Calculated properties

We ran r2SCAN on GdNi3Al9 intermetallic (R32, #155) and found that its shear modulus is 86 GPa and its Young's modulus is 205 GPa. When Ti6PtIn intermetallic (Pm-3, #200) is calculated with r2SCAN, the shear modulus is 63 GPa and the Young's modulus is 164 GPa. When CsCa(NO2)3 (R3, #146) is calculated with r2SCAN, the shear modulus is 14 GPa and the Young's modulus is 36 GPa. When Ca5Ni3 intermetallic (C2/m, #12) is calculated with r2SCAN, the shear modulus is 10 GPa and the Young's modulus is 27 GPa.